According to r²SCAN, B2 N1 Zr2 [R-3m] has a density of 6.58 g/cm³, a cohesive energy of 7.11 eV/atom and a states at Fermi level of 0.128 per eV per atom.
According to r²SCAN, Al1 Be2 N4 P1 [Pnma] has a density of 3.19 g/cm³, an energy above competing phases of 49 meV/atom and a cohesive energy of 5.47 eV/atom.
At the r²SCAN level, BiScTe3 [P21/m] shows a density of 6.07 g/cm³, an energy above competing phases of 7 meV/atom and a cohesive energy of 3.47 eV/atom.
At the r²SCAN level, Fe1 P1 V1 [Pnma] shows a density of 6.77 g/cm³, an energy above competing phases of -75 meV/atom, a cohesive energy of 4.95 eV/atom and a states at Fermi level of 0.24 per eV per atom.